| Formula | Symmetry | Method | Remark | net magnetic moment μ [μ_B/atom] |
|---|---|---|---|---|
| Zr3Co3Ge2Si | P-62m | LDA | doubtful | 0.00 |